First-principles data

According to DFT (LDA), (Ge, Ce):Hf0.5Zr0.5O2, antipolar orthorhombic Pbca, Ge/(all cations) = 3.12%, Ce/(all cations) = 3.12% (stress-free, one quasi-random Hf15Zr15GeCeO64 cell) (remark: not checked against measurements) has a shortest axis of the pseudocubic unit cell of 4.977 Å, a pseudocubic lattice parameter bpc, with apc ≤ bpc ≤ cpc of 5.022 Å and a longest edge of the pseudocubic cell of 5.190 Å.

At the r²SCAN+rVV10 level, aluminum-doped HfO2 in the polar Pca2_1 phase, Al on 12.5% of cation sites with compensating V_O on 3.12% of O sites (clamped to the polar phase's (001) plane at -2% biaxial strain, in its own lowest orientation, one quasi-random Hf28Al4O62 cell) (remark: not checked against measurements) shows a shortest axis of the pseudocubic unit cell of 4.874 Å, a pseudocubic lattice parameter bpc, with apc ≤ bpc ≤ cpc of 5.143 Å and a longest edge of the pseudocubic cell of 5.279 Å.

At the r²SCAN+rVV10 level, (Al, V):Hf0.5Zr0.5O2, antipolar orthorhombic Pbca, Al/(all cations) = 9.38%, V/(all cations) = 9.38% (stress-free, one quasi-random Hf13Zr13Al3V3O64 cell) (remark: not checked against measurements) shows a shortest axis of the pseudocubic unit cell of 4.958 Å, a pseudocubic lattice parameter bpc, with apc ≤ bpc ≤ cpc of 5.053 Å and a longest edge of the pseudocubic cell of 5.187 Å.

At the DFT-r2SCAN level, ZrO2 in the tetragonal P42/nmc structure with Al replacing 12.5% of the cations, charge-balanced by vacancies on 3.12% of the O sites (clamped to the polar phase's (111) plane at 0% biaxial strain, in its own lowest orientation, one quasi-random Zr28Al4O62 cell) (remark: not checked against measurements; the tetragonal cell is distorted, and is tetragonal only on average) shows a shortest axis of the pseudocubic unit cell of 5.060 Å, a pseudocubic lattice parameter bpc, with apc ≤ bpc ≤ cpc of 5.094 Å and a longest edge of the pseudocubic cell of 5.203 Å.

According to r²SCAN+rVV10, antipolar orthorhombic ZrO2 (space group Pbca) with an anion-site N fraction of 3.12% and a compensating O-site vacancy fraction of 1.56% (clamped to the polar phase's (001) plane at 0% biaxial strain, in its own lowest orientation, Zr32O61N2 cell) (remark: not checked against measurements) has a shortest axis of the pseudocubic unit cell of 5.064 Å, a pseudocubic lattice parameter bpc, with apc ≤ bpc ≤ cpc of 5.093 Å and a longest edge of the pseudocubic cell of 5.266 Å.

According to DFT (LDA), lanthanum-doped ZrO2 in the polar Pca2_1 phase, La on 6.25% of cation sites with compensating V_O on 1.56% of O sites (clamped to the polar phase's (111) plane at +1% biaxial strain, in its own lowest orientation, one quasi-random Zr30La2O63 cell) (remark: not checked against measurements) has a shortest axis of the pseudocubic unit cell of 5.061 Å, a pseudocubic lattice parameter bpc, with apc ≤ bpc ≤ cpc of 5.095 Å and a longest edge of the pseudocubic cell of 5.256 Å.

According to DFT (LDA), antipolar orthorhombic (Pbca) HfO2 with Y on 12.5% of the cation sites and compensating vacancies on 3.12% of the O sites (clamped to the polar phase's (001) plane at -2% biaxial strain, in its own lowest orientation, one quasi-random Hf28Y4O62 cell) (remark: not checked against measurements) has a shortest axis of the pseudocubic unit cell of 4.916 Å, a pseudocubic lattice parameter bpc, with apc ≤ bpc ≤ cpc of 5.084 Å and a longest edge of the pseudocubic cell of 5.223 Å.

At the DFT-PBEsol level, strontium and niobium co-doped o-HfO2 (Pbcn), dopant contents 3.12% Sr and 6.25% Nb of cation sites (stress-free, one quasi-random Hf29Nb2SrO64 cell) (remark: not checked against measurements) shows a shortest axis of the pseudocubic unit cell of 4.919 Å, a pseudocubic lattice parameter bpc, with apc ≤ bpc ≤ cpc of 5.198 Å and a longest edge of the pseudocubic cell of 5.712 Å.